First-principles data

Compound & Symmetry & System & Theory & Remark & Surface formation energy [J m-2] \\
\hline
Al4GeO8 & C2/m & (001) surface, 22.7 Å film & rigid-ion Morse (force field) & - & 2.42 \\
HfTiMo2Si4 & C2/m & (100) surface, 18.8 Å film & DFT-PBEsol & - & 2.46 \\
galena (PbS) & - & (110) slab, film 10.4 angstroms in thickness & DFT (LDA) & doubtful: it includes the strain energy of another functional's geometry & 0.65 \\
C54 Si₂Ti (001) surface & Fddd & film 8.5 angstroms in thickness & PET-MAD-S 1.6 (machine-learned potential) & - & 1.95 \\